Calculated properties

LiMgPtBi in #216 | LDA (VWN) | density of states within about 0.2 eV of the Fermi level 0.229 states/eV per atom | mean Fermi velocity 6.328 10⁵ m/s
Sc2ZnSb4 in #115, +0.8% biaxial strain parallel to (001) | r²SCAN (remark: doubtful: the k-mesh, or the interpolation on it, may be too coarse) | density of states within about 0.2 eV of the Fermi level 0.320 states/eV per atom
Ge3Te4 in R-3m, at 1 GPa | rev-vdW-DF2 (remark: doubtful) | density of states within about 0.2 eV of the Fermi level 0.553 states/eV per atom
Sc6ZrSnO2 in #8 | MS0 | density of states within about 0.2 eV of the Fermi level 0.872 states/eV per atom